Simulation summary

| Formula | Space group | Case | Functional | Remark | Classical migration barrier in the [010] direction (no zero-point correction) [eV] | ZPE-corrected migration barrier in the [010] direction (ZPE from r2SCAN) [eV] |
|---|---|---|---|---|---|---|
| orthorhombic RhSi | Pnma | Cl<sub>i</sub> migration, at the energy minimum Cl displaces one Si atom and sits on its lattice site | PBEsol on rescaled r²SCAN geometries | not checked against measurements; the small cell strains the saddle, raising its energy; one hop wasn't confirmed by a DFT saddle, so a barrier may be higher | 1.05 | 1.03 |
| orthorhombic Ni<sub>2</sub>Si | Pnma | He<sub>i</sub> migration | RPBE on rescaled r²SCAN geometries | not checked against measurements; an unconverged hop may be higher | 0.37 | 0.32 |